1. MgHfNiZn (space group F-43m, no. 216), (110) face, 8.9 Å film: HISS+SOC theoretical band gap 0.00 eV
2. CuAl2Se4 (space group I-42m, no. 121), (101) face, 14.3 Å film: optB86b-vdW theoretical band gap 0.00 eV
3. VNi2Te3 (space group P21/m, no. 11), sheet, 1 layer: HSE06+D3(BJ) theoretical band gap 0.00 eV
4. WRu12 (space group Im-3, no. 204), (001) face, 7.1 Å film: HISS theoretical band gap 0.00 eV
5. InAlSe2 (space group Cc, no. 9): DFT-r2SCAN theoretical band gap 0.91 eV
6. In2GaP2Sb (space group Cm): HSE12s theoretical band gap 0.65 eV
7. RhAgTe4 (space group P2/m, no. 10), (100) face, 20.5 Å film: DFT-HSE06 theoretical band gap 0.00 eV
8. In2AlP3 (space group Cmc21, no. 36), (110) face, 4.0 Å film: HSE12 theoretical band gap 3.18 eV
9. Cd2Si2As3P (space group C2, no. 5): HISS theoretical band gap 2.01 eV
10. MgCd3Zn2S6, (10-10) film, about 12 Å thick ({11-20} on the underlying hexagonal axes), with Se for the outermost S: HSEsol theoretical band gap 3.08 eV
11. TiAuAl, (11-20) film, about 11 Å thick: DFT-r2SCAN theoretical band gap 0.00 eV
12. SrWO4 (space group P2/c, no. 13): DFT-HSE06 theoretical band gap 4.81 eV